DFT results

We ran DFT (r2SCAN) on interstitial F next to interstitial O in diamond cubic Si (Fd-3m) (charge -1) (remark: such values missed their lab check; one k-point can split like atoms by about 0.3 eV; the frozen core may make Si's shifts 10 to 20% too large) and found that its initial-state Si 2p binding-energy shift from the perfect crystal (one atom 1.3 Å from the defect's centre) is 0.10 eV, its initial-state Si 2p binding-energy shift from the perfect crystal (one atom 1.9 Å from the defect's centre) is -0.17 eV, its initial-state Si 2p binding-energy shift from the perfect crystal (one atom 2.7 Å from the defect's centre) is -0.34 eV, its initial-state Si 2p binding-energy shift from the perfect crystal (mean over 2 atoms 2.9 Å from the defect's centre) is -0.66 eV, its initial-state Si 2p binding-energy shift from the perfect crystal (one atom 3.3 Å from the defect's centre) is -0.77 eV and its initial-state Si 2p binding-energy shift from the perfect crystal (mean over 2 atoms 3.5 Å from the defect's centre) is -0.47 eV.